Ti3Ni7 in C2/m, (510) surface by RPBE (remark: on (510), next to Ti) → RPBE energy barrier for H$_2$ dissociation from the molecularly adsorbed state 0.10 eV, RPBE energy of the H$_2$ dissociation transition state relative to the gas-phase molecule and clean surface 0.00 eV
TmPtGa$_5$ in P4/mmm, (112) facet by RPBE (remark: on (112), next to Pt) → RPBE energy barrier for H$_2$ dissociation from the molecularly adsorbed state 0.54 eV, RPBE energy of the H$_2$ dissociation transition state relative to the gas-phase molecule and clean surface 0.46 eV, RPBE energy of H$_2$ fragments coadsorbed on neighboring sites 0.13 eV
FeCo$_3$B$_4$ in Pm, (012) facet by RPBE (remark: on the FeCoB2 side of (012), next to Fe) → RPBE energy barrier for H$_2$ dissociation from the molecularly adsorbed state 0.17 eV, RPBE energy of the H$_2$ dissociation transition state relative to the gas-phase molecule and clean surface -0.01 eV
Zr$_5$CuSb$_3$ in P6$_3$/mcm, (10$\bar{1}$0) facet by RPBE (remark: on (10−10), next to Zr) → RPBE energy barrier for H$_2$ dissociation from the molecularly adsorbed state 0.10 eV, RPBE energy of the H$_2$ dissociation transition state relative to the gas-phase molecule and clean surface -0.04 eV, RPBE energy of H$_2$ fragments coadsorbed on neighboring sites -0.84 eV